Computed values

| Formula | Symmetry | Functional | Result |
|---|---|---|---|
| ordered AgPTe1.5S1.5 | No. 8 | DFT-PBE | crystal density 4.384 g/cm³; ⟨d_NN⟩ 2.323 Å; a 12.04 Å; b 7.356 Å; unit-cell parameter c 8.006 Å; cell angle beta (conventional cell) 126.1 degrees |
| AuHg3SO | No. 25 | PBE+D3(BJ) | crystal density 10.89 g/cm³; ⟨d_NN⟩ 2.276 Å; a 6.720 Å; b 7.650 Å; unit-cell parameter c 5.022 Å; mean nearest-neighbour (NN) distance of oxygen for a coordination number of 2 2.101 Å |